First-principles data

We ran r2SCAN meta-GGA on interfacial diffusion of Ag at the Cu(111)/β-Si3N4(0001) coincidence interface (domain-matched at 9:1 surface unit cells, 0° twist, Si3N4 carrying strains of -0.3% and -0.3%) (remark: this method missed its lab check; an idealized interface; may depend on the cell's width) and found that its migration barrier of the Ag interstitial or interstitialcy (along [-101]) is 2.21 eV and its migration barrier of the Ag interstitial or interstitialcy (along [1-21]) is 2.21 eV.